Simulation summary

cubic CuSc16Ge7Se32 in P-43m
functional: HSEsol
D_calc: 4.61 g cm⁻³
decomposition energy (negative if stable): 86 meV per atom

tetragonal Tb2Ir5P2 in P4/mmm
functional: DFT-r2SCAN
D_calc: 15.31 g cm⁻³
decomposition energy (negative if stable): -2 meV per atom
DOS at EF: 0.30 per eV per atom

Hf6Pd7Al16 in Fm-3m
functional: r2SCAN+rVV10
D_calc: 8.05 g cm⁻³
decomposition energy (negative if stable): -27 meV per atom
crystal binding energy relative to isolated atoms: 5.27 eV/atom
DOS at EF: 0.23 per eV per atom

cubic Ba3AlO in Pm-3m
functional: DFT-r2SCAN
D_calc: 4.61 g cm⁻³
crystal binding energy relative to isolated atoms: 3.71 eV/atom
DOS at EF: 0.69 per eV per atom

trigonal GeSb4Se7 in P-3m1
functional: r2SCAN+D4
D_calc: 5.81 g cm⁻³
decomposition energy (negative if stable): 28 meV per atom

CrHfF6 in I4/mmm
functional: r2SCAN+U
D_calc: 4.13 g cm⁻³
decomposition energy (negative if stable): 34 meV per atom

monoclinic Cu2Ge3O8 in C2/m
functional: r2SCAN+U
D_calc: 5.87 g cm⁻³
decomposition energy (negative if stable): 61 meV per atom

RhN in Fm-3m
functional: DFT-r2SCAN
D_calc: 9.72 g cm⁻³
crystal binding energy relative to isolated atoms: 4.33 eV/atom
DOS at EF: 1.249 per eV per atom

tetragonal ZrTaSi in I4/mmm
functional: DFT-r2SCAN
D_calc: 9.16 g cm⁻³
decomposition energy (negative if stable): 17 meV per atom
crystal binding energy relative to isolated atoms: 6.87 eV/atom
DOS at EF: 0.45 per eV per atom

ErCo2Si2 in I4/mmm
functional: DFT-r2SCAN
D_calc: 8.01 g cm⁻³
decomposition energy (negative if stable): -94 meV per atom
DOS at EF: 0.41 per eV per atom

triclinic AlC3NS2Cl5 in P-1
functional: r2SCAN+rVV10
D_calc: 2.04 g cm⁻³
decomposition energy (negative if stable): 92 meV per atom
crystal binding energy relative to isolated atoms: 4.32 eV/atom

sulvanite-type Cu3NbTe4
functional: r2SCAN+rVV10
D_calc: 6.40 g cm⁻³
decomposition energy (negative if stable): -77 meV per atom
crystal binding energy relative to isolated atoms: 3.98 eV/atom